Simulation summary

HSE06 (partly with r²SCAN force constants) + T-matrix and Boltzmann transport predicts that a Ru atom occupying a C lattice site (RuC) in zinc-blende SiC (neutral) (remark: the same calculation in r2SCAN missed its lab check; may not be converged in the phonon mesh; from a small supercell, whose images affect the defect strongly) has a κL at 300 K with 1 × 10¹⁷ defects/cm³ of 538 W m⁻¹ K⁻¹, a lattice thermal conductivity at 300 K for a defect concentration of 1 × 10¹⁸ cm⁻³ of 520 W m⁻¹ K⁻¹, a lattice thermal conductivity at 300 K for a defect concentration of 1 × 10¹⁹ cm⁻³ of 426 W m⁻¹ K⁻¹ and a phonon thermal conductivity at 300 K and a defect density of 1 × 10²⁰ cm⁻³ of 202 W m⁻¹ K⁻¹.